DFT results

Crystal & Space group & System & Method & Remark & Result \\
\hline
reaction Mo(Cp)* → Mo* + (Cp)* on Mo(321) & - & - & harmonic transition-state theory on r2SCAN+rVV10//rev-vdW-DF2 & the same calculation in rev-vdW-DF2 missed its lab check on barriers & log₁₀ of the forward rate constant k_f (s⁻¹) at 200 °C 8.0; log₁₀ of the forward rate constant k_f (s⁻¹) at 300 °C 8.9; log₁₀ of the forward rate constant k_f (s⁻¹) at 400 °C 9.5; log10 of the site-normalized backward rate constant in s⁻¹ at unit coverages, 300 °C 7.7 \\
oxygen vacancy near the a-HfO2/a-In2O3 interface & - & 0.7 Å into the amorphous HfO2 from interface 2, total charge +1, reaction: H in the O vacancy → the vacancy + H on a nearby anion & HISS + transition-state theory with a kT/h prefactor & one path at one site in one model; may include a change elsewhere in the stack; not checked against measurements & order of magnitude, log10(k/s⁻¹), of the forward rate with zero-point vibrational energy correction at 125 °C -12.9; order of magnitude, log10(k/s⁻¹), of the forward rate with zero-point vibrational energy correction at 400 °C -2.1 \\
C2H4(ads) → CH2CH(ads) + H(ads) on NiAl(110) with mixed Al/Ni termination & - & - & harmonic transition-state theory on RPBE//rev-vdW-DF2 & - & log10 of the site-normalized backward rate constant in s⁻¹ at unit coverages, 300 °C 7.5; log10 of the reaction probability per incident gas molecule at 300 °C -13.4 \\
HBr on an otherwise clean W(110) surface & - & coverage 0.88 per nm², reacted: split into Br (on W) and H (on W), 1 Br-H bond opened & vdW-DF2 & the same calculation in r2SCAN+rVV10 missed its lab check; other products may be lower & E_ads for reactive adsorption from the gas phase (negative if exothermic) -2.38 eV \\
Cu3Au-type TiIr3 & - & - & PBEsol + Boltzmann transport & the same calculation in r2SCAN missed its lab check & phonon-limited electrical resistivity at 295 K 11.3 micro-ohm cm; phonon-limited electrical resistivity at 373 K 14.4 micro-ohm cm; phonon-limited electrical resistivity at 673 K 26.2 micro-ohm cm \\
wurtzite GaN with Zn on 8.33% of the cation sites and Hf on 8.33% of the cation sites & - & (0001) film at 0% biaxial strain, one quasi-random Ga40Zn4Hf4N48 cell & LDA & not checked against measurements & longitudinal acoustic velocity along c (open circuit) 7.24 km/s \\
gas-phase reaction Ga(NMe2)3 + NH3 → Ga(NH2)(NMe2)2 + HNMe2 & - & - & ωB97M(2)//PBE0-D3(BJ) & not checked against measurements; the barrier from the reactants' complex may be much higher & ΔH‡ (298 K), one step, relative to separated reactants 2.6 kJ/mol \\
low-density a-InGaZnO4 model with ρ = 5.53 g·cm⁻³ & - & Ga atom (bonded to 4 O; 3.72 Å from the defect) at interstitial H (charge -1; as a hydroxyl; nearest metals Zn at 2.6 Å, In at 2.8 Å, Ga at 2.9 Å, Ga at 2.9 Å and In at 3.1 Å) & LAK on r2SCAN geometries & such values missed their lab check; a learned potential made the glass; it may ionize in a larger cell; metals trap two of the electrons, and in HSE06 such forms are almost never as stable as charge +1; the sign means little, as η is near 1 & C_Q (e²qQ/h) of ⁷¹Ga -17.3 MHz \\
gas-phase reaction Zr(NEtMe)4 → ZrH(NEtMe)3 + MeN=CHMe & - & - & ωB97M(2)//PBE0-D3(BJ) & not checked against measurements; the saddle lies below the separated products & ΔH‡_298K for a single step 153.2 kJ/mol \\
SiF adsorbed on Si-terminated MnP-type RhSi(011) (axes b < a < c) & - & - & optB88-vdW//rev-vdW-DF2 & the same calculation in rev-vdW-DF2 missed its lab check & reaction energy to form it from the gases HF, SiH4 and H2 -1.81 eV \\
hydroxylated m-ZrO2(-111) (4.5 bridging OH nm⁻²) & - & reaction O-Zr(C5H5)(NMe2)2* + H2O → O-Zr(C5H5)(NMe2)(OH)* + HNMe2 (co-reactant's ligand exchange; following O-H* + ZrCp(NMe2)3 → O-Zr(C5H5)(NMe2)2* + HNMe2; the grafted Zr is bonded to two O of the surface), 1.33 nm² supercell & r2SCAN+rVV10 & - & Zr-O bond length of the newly formed bond in the product 2.13 Å \\
the 180° domain wall on (010) in polar orthorhombic (Pca21) HfO2 & - & with the tetragonal pattern reversed and the polar layers in register, which is locally Pbca, strained across the polar axis by 0% along a and -3% along b & r2SCAN+rVV10 & - & ⟨d(Hf)⟩ in the domain interior 2.131 Å; l_av(Hf), domain wall 2.130 Å; ⟨d(Hf)⟩, saddle point of wall motion 2.119 Å \\
the gas-phase dissociation Br2 → Br + Br & - & parent molecule: bromine & r2SCAN-D4//ωB97X-D3(BJ) & not checked against measurements & bond dissociation energy (BDE) at 0 K 1.99 eV \\
rearranged a-Si3N4 slab with NH2 and NH species & - & one impact of a neutral 5 eV H atom, incidence ⊥ surface, N 1.12 Å off the incident axis at depth 4.2 Å, Si 0.41 Å off it at depth 5.2 Å, slab T = 0 K, depth from the top host atom (+ below, − above) & r2SCAN molecular dynamics & the total energy wasn't well conserved; one trajectory, not a mean; a learned potential made the glass & net potential-energy increase ΔE_p after 12.5 fs 0.12 eV; net potential-energy increase ΔE_p after 14.6 fs 0.85 eV; net potential-energy increase ΔE_p after 18.1 fs 3.72 eV; net potential-energy increase ΔE_p after 23.1 fs 0.74 eV; net potential-energy increase ΔE_p after 34.5 fs 1.03 eV; net potential-energy increase ΔE_p after 46.3 fs 0.65 eV \\
methylated amorphous SiO2 with 2.8 Si-CH3/nm² and 1.4 OH/nm² (model of SiOCH) & - & reaction [C4H6O2]H* + RuO4 → [C4H6O2]ORuO2(OH)* at a full inhibitor layer of butanoic acid (bound by nPrCOOH + OH* → C4H7O2* + H2O; 0.7 per nm²), 1.45 nm² supercell, gas pressure 10 Pa & transition-state theory on ωB97M-V//r2SCAN+rVV10 & not checked against measurements; its electronic state is in doubt; one patch of a glass that a learned potential made; the slab may have a lower form; with estimated vibrations & k_B T² d ln k/dT for the reaction from the adsorbed state at 250 °C 0.98 eV; common logarithm of the forward reaction rate coefficient (per second, from the adsorbed state) at 250 °C 2.7; decadic logarithm of the reverse reaction rate constant, k in s⁻¹, at 250 °C -13.1; log10 of forward reaction events per site per second at 250 °C, disregarding the reverse reaction -5.4 \\
hydrolysis of the Si–N linkage of the Si(NH2)2-NH moiety in a ring-shaped silicon nitride model cluster, Si(NH2)2NH(SiH2NH), in water with H3O⁺ acting as the acid & - & 1 M etchant, 3 more waters treated explicitly, associative channel & ωB97M-V/SMD//B3LYP-D4 & this method missed its lab check; the change with temperature is unreliable; probably overstates the barrier, as another protonated group would leave first; ωB97M-V's Si-N barriers are far below those from measured etch rates & Gibbs free energy of activation ΔG‡ at 80 °C for the greatest climb from the reactants or any previously reached minimum 24.2 kJ/mol; log10(k_Eyring/s⁻¹) per bond at 80 °C with 1 mol/L etchant 9.3; Gibbs free energy of activation ΔG‡ at 160 °C for the greatest climb from the reactants or any previously reached minimum 29.8 kJ/mol; log10(k_Eyring/s⁻¹) per bond at 160 °C with 1 mol/L etchant 9.4 \\
Hf2Cd & I4/mmm & r²SCAN geometry & LAK + Boltzmann transport with a constant mean free path & the same calculation in r2SCAN missed its lab check & effective carrier density derived from the magnitude of the averaged Hall coefficient at 295 K 1.05 ×10²² cm⁻³; carrier Hall mobility normalised to a mean free path of 1 nm at 295 K 2.98 cm² V⁻¹ s⁻¹ \\
the aqueous equilibrium [Ta(C6H6O7)(OH)3(H2O)] ⇌ [Ta(C6H5O7)(OH)3]⁻ + H2O + H⁺ & - & ligand, in any protonation state: citrate & ωB97M-V/SMD//B3LYP-D4 with 12 explicit outer waters & this method missed its lab check; the method's mean absolute error on like measurements is 1.6 log units & ionisation constant pKa at 25 °C -1.9; standard molar Gibbs energy of reaction at 25 °C -11.1 kJ/mol \\
amorphous Ta2O5 with 4.7 OH/nm² & - & reaction O-H* + Ru(C6H6)(chd) → O-Ru(C6H6)(chd·H)* (Ru(C6H6)(chd) = (benzene)(1,3-cyclohexadiene)ruthenium), 1.27 nm² supercell, gas pressure 10 Pa & transition-state theory on HSE06-D3(BJ)//r2SCAN+rVV10 & r2SCAN+rVV10 missed its lab check on sticking probabilities; a lower path may exist; one patch of a glass that a learned potential made; the slab has a lower form & k_B T² d ln k/dT for the reaction from the adsorbed state at 250 °C 0.59 eV; common logarithm of the forward reaction rate coefficient (per second, from the adsorbed state) at 250 °C 6.8; log10 of forward reaction events per site per second at 250 °C, disregarding the reverse reaction 4.1 \\
MgAl2O4 spinel & Fd-3m & As on O's site & DD-RSH-CAM & - & minimum As–Al interatomic distance in charge state -1 2.29 Å; As dopant offset from the lattice site at q = -1 0.45 Å \\
ScAl7N8 & Cm & Ni on Sc's site, an ordered alloy & r2SCAN with HSE06 band edges & the carriers may be the host's own; a charge may not be stable; this method missed its lab check & upper limit of the stable charge-state range 2 e \\
reaction Ru(Cp)* → Ru(cyclo[CCHCHCHCH])* + H* on Al-terminated RuAl(100) & - & - & rev-vdW-DF2 & this method puts whole depositions too far uphill & ΔE of reaction with adsorbates at infinite separation 1.01 eV \\
aqueous species Ge(GeH3)(SiH3)(OH)–SiH3 & - & before reaction begins at the bond denoted by the dash & ωB97M-V/SMD//B3LYP-D4 & - & Wiberg index of the scissile Ge–Si bond to the leaving group 0.96; q_IAO(central Ge) 0.37 e; net atomic charge of the leaving Si from IAO population analysis 0.42 e; ε_HOMO -9.115 eV; LUMO eigenvalue (state may have diffuse character) 0.834 eV \\
gaseous CF3COF & - & name: trifluoroacetyl fluoride & ωB97M-V//ωB97X-D3(BJ) & - & energy change on structural relaxation of the cation after vertical ionization -0.65 eV \\
Co at the Σ9 (111)/(-1-15)[1-10] asymmetric tilt grain boundary in fcc Cu & - & substituting for Cu 3.5 Å from the boundary plane, one solute atom per 1.00 nm² & r²SCAN & this method missed its lab check & E_seg relative to a substitutional site in bulk Cu (negative if bound) 0.03 eV \\
amorphous Ga-Zn mixed oxide with a molar Ga-to-Zn ratio of 1:2 & - & O atom (bonded to 2 Ga and 2 Zn; 2.90 Å from the defect) at an O vacancy holding one H (charge +1; as H on metal; the missing O was bonded to 2 Ga and 1 Zn; nearest metals Ga at 1.8 Å, Zn at 1.9 Å, Zn at 2.5 Å, Ga at 3.2 Å and Zn at 3.6 Å) & r²SCAN & not checked against measurements; a learned potential made the glass; includes a lasting rearrangement of the glass; without the cell's charged background, about 0.2 eV higher per unit of positive charge; with the core hole its sign may differ & ΔE_B(O 1s, initial state) with respect to the pristine-film O average -0.01 eV; initial-state ΔBE(O 1s) vs. the same atom without the defect -0.02 eV \\
ZrSiO4 & I41/amd & Gd_Zr defect, Δμ_i = 0 for all elements, relative to the elemental phases & r2SCAN with HSE06 band edges & the guest's 4f shell is frozen; not checked against measurements & defect formation energy E^f for a mid-gap Fermi level 0.86 eV; favoured charge state with the Fermi energy at the middle of the band gap -1 e \\
LaIr3 & R-3m & r²SCAN geometry & PBEsol + Boltzmann transport with a constant mean free path & the same calculation in r2SCAN missed its lab check & low-field ordinary Hall constant at 295 K for a field applied along the a direction (positive if hole-like) 1.42 ×10⁻¹⁰ m³/C; low-field ordinary R_H (295 K, H ∥ c) 1.89 ×10⁻¹⁰ m³/C; direction-averaged initial slope dρ_H/dB of the ordinary Hall resistivity at 295 K (negative if electron-like) 1.58 ×10⁻¹⁰ m³/C \\
α-Al2O3 & R-3c & F on O's site, charge +1, no free-carrier scattering, averaged over directions & r2SCAN + T-matrix and Boltzmann transport & this method missed its lab check on dopants that give free carriers; the defect's scattering is probably a little low & defect density threshold for 10% suppression of κ_ph at T = 300 K 1.6e+20 cm⁻³ \\
rutile TiO2 & - & (111) film strained 25% of the way to the lattice of RuO2, space group C2/m & HSE06 on r2SCAN+rVV10 geometries & not checked against measurements; its symmetry isn't settled & calculated electronic band gap 3.41 eV \\
reaction Ru(C6H6)(chd)* + O* → Ru(cyclo[CH2CHCHCHCHCH])(C6H6)* + OH* on Ru(10-15) & - & chd: 1,3-cyclohexadiene & r2SCAN+rVV10//rev-vdW-DF2 & the same calculation in rev-vdW-DF2 missed its lab check & E_TS − E_IS, with the reactants adsorbed separately as the initial state 2.29 eV \\
a free-standing (001) film of 6 cation layers cut from monoclinic (P21/c) HfO2 & - & 2×1 cell, bare, doped with 2 La for Hf and 1 O vacancy per 53 Å² cell, dopants in the middle layers & LDA on r2SCAN+rVV10 geometries & not checked against measurements; the doped film is only metastable & solution energy (hexagonal La2O3 consumed, monoclinic HfO2 formed) 0.967 eV per La; magnitude of the dopant-induced change in the vacuum potential step across the slab 0.55 eV \\